First-principles data

OH-terminated amorphous SiO2 (4.1 OH nm⁻²), HfI4 adsorbed on a full inhibitor layer of (dimethylamino)trimethylsilane (bound by SiMe3(NMe2) + H* → SiC3H9* + C2H7N; 2.8 per nm²), in-plane cell area 1.45 nm² by transition-state theory on HSE06-D3(BJ)//r2SCAN+rVV10 (remark: not checked against measurements; one patch of a glass that a learned potential made; the slab has a lower form; with estimated vibrations) → log10(k_des/s⁻¹) for molecular desorption at 150 °C 11.1, log10(k_des/s⁻¹) for molecular desorption at 250 °C 12.4